{"compound": "CrMoO₆", "space_group": "#25", "method": "PBEsol", "formation enthalpy [eV atom⁻¹]": -1.73}
{"compound": "ordered In₀.₅Ga₀.₅AlO₃", "space_group": "#146", "method": "PBE+D3(BJ)", "formation enthalpy [eV atom⁻¹]": -2.35}
{"compound": "ordered Hf₀.₂₅Zr₀.₇₅O₂", "space_group": "#38", "method": "PBE", "remark": "doubtful: it includes the strain energy of another functional's geometry", "formation enthalpy [eV atom⁻¹]": -3.44}
{"compound": "Na2Li2OS", "space_group": "R-3m", "method": "PBEsol", "formation enthalpy [eV atom⁻¹]": -1.14}